{"compound": "Zn2GaO2(BO3)", "space_group": "Pbam", "method": "DFT-HSE06", "calculated band gap [eV]": 4.45}
{"compound": "(NH4)2Cd(NH3)2(C2O4)Cl2", "space_group": "P-1", "method": "DFT-HSE06", "calculated band gap [eV]": 5.03}